First-principles data

ZnO (P63mc) with B on 2.78% of the Zn sites (1.2×10²¹ cm⁻³), periodic array of neutral dopants, at the undoped r2SCAN lattice, no spin-orbit coupling
functional: HSE06 on r2SCAN geometries
remark: not checked against measurements
electron Fermi energy referenced to the conduction band edge: 1.185 eV

P-4m2 phase of Si3Ge with arsenic substituted for 6.25% of its germanium atoms (7.5×10²⁰ dopants per cm³), periodically doped ordered alloy, neutral impurities, r2SCAN cell parameters from before doping, excluding SOC
functional: HSE06 on r2SCAN geometries
remark: not checked against measurements
rigid-band EF − E_CBM of the pure host at equal electron concentration: 0.404 eV
rigid-band density of states at the Fermi level of the undoped host at the same electron concentration: 4.1e+21 per eV per cm³

Sb-doped Si (Fd-3m, 7.7×10²⁰ cm⁻³, 1.56 at.% substitutional Sb), periodically doped with neutral impurities, r2SCAN cell parameters from before doping, excluding SOC
functional: LAK on r2SCAN geometries
remark: not checked against measurements
Fermi level relative to the conduction band minimum of the undoped host at the same electron concentration with a jellium background: 0.233 eV

SiGe (F-43m) with a substitutional phosphorus concentration of 1.5×10²¹ cm⁻³ (6.25% of the germanium sublattice), periodically doped ordered alloy, neutral impurities, r2SCAN cell parameters from before doping, excluding SOC
functional: HSE06 on r2SCAN geometries
remark: not checked against measurements
rigid-band EF − E_CBM of the pure host at equal electron concentration: 0.370 eV
rigid-band density of states at the Fermi level of the undoped host at the same electron concentration: 6.8e+21 per eV per cm³

β-Ga2O3 (C2/m) with F on 5.56% of the O sites (3.2×10²¹ cm⁻³), periodic array of neutral dopants, site beside 3 Ga (1 of them tetrahedral), at the undoped r2SCAN lattice, site symmetry m, no spin-orbit coupling
functional: LAK on r2SCAN geometries
remark: not checked against measurements; another form is close in energy, and other methods may prefer it
electron Fermi energy referenced to the conduction band edge: 1.825 eV

InGaZnO4 (R3m) with [Si_Zn] = 7.7×10²⁰ cm⁻³ (6.25% of all Zn sites), periodically doped crystal, Ga and Zn segregated by layer, neutral dopants in a Cs configuration, cell held at the pristine r2SCAN size and shape, no spin-orbit interaction
functional: TASK on r2SCAN geometries
remark: not checked against measurements
rigid-band EF − E_CBM of the pure host at equal electron concentration: 1.326 eV
rigid-band density of states at the Fermi level of the undoped host at the same electron concentration: 2.2e+21 per eV per cm³

rhombohedral InGaZnO4 (R3m) with Hf substituting for 11.1% of the Ga (1.4×10²¹ dopants per cm³), Ga/Zn layer-ordered crystal, periodic neutral dopants, pristine r2SCAN cell, no SOC
functional: TASK on r2SCAN geometries
remark: not checked against measurements
rigid-band EF − E_CBM of the pure host at equal electron concentration: 1.249 eV
rigid-band density of states at the Fermi level of the undoped host at the same electron concentration: 2.1e+21 per eV per cm³

3C-SiC (space group F-43m) with 1.56% of the Si atoms replaced by Te (7.6×10²⁰ cm⁻³), periodically doped with neutral impurities, r2SCAN cell parameters from before doping, excluding SOC
functional: HSE06 on r2SCAN geometries
remark: not checked against measurements
Fermi level relative to the conduction band minimum of the undoped host at the same electron concentration with a jellium background: 0.668 eV

InGaZnO4 (R3m) with [Al_Zn] = 7.7×10²⁰ cm⁻³ (6.25% of all Zn sites), Ga/Zn layer-ordered crystal, periodic neutral dopants, pristine r2SCAN cell, no SOC
functional: DFT (r2SCAN)
remark: not checked against measurements
Fermi level relative to the conduction band minimum of the undoped host at the same electron concentration with a jellium background: 1.003 eV

Ti-doped In2O3 (Ia-3, 6.25% of In sites substituted, 1.9×10²¹ cm⁻³), periodic supercell, dopant charge state q = 0, site next to 6 O, undoped r2SCAN cell parameters, site point group 2, SOC not included
functional: DFT (r2SCAN)
remark: not checked against measurements; another form is close in energy, and other methods may prefer it
Fermi level relative to the conduction band minimum of the undoped host at the same electron concentration with a jellium background: 1.702 eV

3C-SiC (space group F-43m) with 1.56% of the C atoms replaced by N (7.6×10²⁰ cm⁻³), periodically doped with neutral impurities, r2SCAN cell parameters from before doping, excluding SOC
functional: HSE06 on r2SCAN geometries
remark: not checked against measurements
Fermi level relative to the conduction band minimum of the undoped host at the same electron concentration with a jellium background: 0.436 eV

cubic SiC (3C, F-43m) with 3.7% of the carbon atoms replaced by tellurium (1.8×10²¹ cm⁻³), periodically doped with neutral impurities, r2SCAN cell parameters from before doping, excluding SOC
functional: HSE06 on r2SCAN geometries
remark: not checked against measurements
rigid-band EF − E_CBM of the pure host at equal electron concentration: 1.082 eV
rigid-band density of states at the Fermi level of the undoped host at the same electron concentration: 5.9e+21 per eV per cm³